Calculated properties

ordered Sn0.5Ge0.5N [Ima2, #46], (0 1 0) surface plane, 3.8 Å film; HSE06@PBE; ionization energy: 5.45 eV
Na2CdSnS4 [I-42m, #121], (0 0 1) surface plane, 13.1 Å film; DFT (PBEsol); ionization energy: 6.20 eV
zinc-blende GaBi, (1 1 0) surface plane, 4.6 Å film; WC; ionization energy: 4.25 eV
SnGeSiN4 [P2_1/m, #11], (0 1 0) surface plane, 4.7 Å film; DFT (PBE); ionization energy: 5.60 eV
GeSi5 [Imm2, #44], (1 0 0) surface plane, 7.8 Å film, hydrogen-capped; DFT (PBE); ionization energy: 4.73 eV
rhombohedral Bi2Se3, 2D form, 1 layer; PBE0@PBE; ionization energy: 6.62 eV
MnReS4 [P-1], sheet, 1 layer; PBE+D3(BJ); ionization energy: 5.76 eV
AlGa5Se6, neutral gallium vacancy (VGa) (site 3 of 3) in a sheet, 36-atom cell; DFT (PBE) (remark: doubtful); ionization energy: 5.78 eV
ordered Cd0.5Zn0.5S [P6_3mc, #186], (10-10) surface plane, 10.4 Å film; hybrid DFT (HSE06); ionization energy: 6.26 eV
PtS2 [P-3m1, #164], 2D form, 1 layer; PBE+D3(BJ); ionization energy: 6.36 eV
2H-SiC [P6_3mc, #186], (10-10) surface plane, 5.3 Å film, hydrogen-capped; DFT (r2SCAN); ionization energy: 5.25 eV
α-KHF2 [I4/mcm], (100) surface, 11.2 Å film; PBE0@PBE; ionization energy: 10.46 eV